orthorhombic CaNiIn₄(110) in Cmcm, 12.7-Å-thick slab
functional: HISS
remark: doubtful: it includes the strain energy of another functional's geometry
surface formation energy: 0.9 J/m^2

half-Heusler ScNiSb in F-43m, (110) surface, 8.5 Å film
functional: r2SCAN meta-GGA
surface formation energy: 1.5 J/m^2